Sr3ScIn12 (P4/mmm), neutral In vacancy (site 5 of 5), 32-atom cell, from the pure elements by WC (remark: doubtful: it includes the strain energy of another functional's geometry) → formation energy E_f 1.02 eV
CsY2F7 (Cmmm), neutral F vacancy (site 1 of 3), 40-atom cell, from the pure elements by N12 (remark: doubtful: it includes the strain energy of another functional's geometry) → formation energy E_f 7.09 eV
tetragonal FeNi₂InC (#123), Vac_In⁰ center, 30-atom cell, from the pure elements by r2SCAN (remark: not the ground state) → formation energy E_f 2.36 eV
triclinic Pb₇S₂Se₂Te₃ (#2), Pb_Se⁰ center, 28-atom cell, from the pure elements by SOGGA (remark: doubtful: it includes the strain energy of another functional's geometry) → formation energy E_f 2.50 eV